DFT results

formula, system, method, Wiberg bond order from Mg to the ligand's carboxyl O, Wiberg bond order from Mg to water
aqueous [Mg(C2O4)(H2O)4], "octahedral, singlet, ligand bound by 2 carboxyl O; ligand, in any protonation state: oxalate", ωB97M-V/SMD//B3LYP-D4 with no outer waters, 0.10, 0.09